Computed values

the gas-phase reaction CoCp(CO)(PF3) → CoCp(PF3) + CO by PBE0-D3(BJ) => r(Co-C), leaving ligand, reactant geometry 1.719 Å, total Wiberg-Mayer bond order to the dissociating ligand 0.99, k$_{rel}$ (relaxed force constant) of the bond undergoing dissociation 366 N/m, net Bader charge on the leaving group in the reactant -0.20 e, vertical bond dissociation energy, electronic energy only 175 kJ mol⁻¹
gas-phase reaction CoCl2(C2H4) → CoCl2 + C2H4 by PBE0-D3(BJ) => r(Co-C), leaving ligand, reactant geometry 2.244 Å, total Wiberg-Mayer bond order to the dissociating ligand 0.46, net Bader charge on the leaving group in the reactant 0.10 e, vertical bond dissociation energy, electronic energy only 92 kJ mol⁻¹